MgZn<sub>3</sub>STe<sub>3</sub> (space group Amm2)
functional: AM05
electron effective mass m*: 0.10 mₑ

CaCuF<sub>6</sub> (space group R-3)
functional: SevenNet-0 (machine-learned potential)
formation energy per atom: -2.1 eV atom⁻¹

C<sub>2</sub>As<sub>2</sub>F<sub>12</sub>N<sub>2</sub>Te<sub>4</sub> (space group P2<sub>1</sub>/c), at 0.5 GPa
functional: MS0
remark: doubtful
hole effective mass (harmonic mean over directions): 4.582 mₑ

chalcopyrite CdSiAs<sub>2</sub>, +2% axial strain in the [001] direction
functional: AM05
calculated smallest valence-to-conduction band gap at the same k-point: 0.626 eV
observed: unstrained CdSiAs2 (chalcopyrite, I-42d): band gap 1.55 eV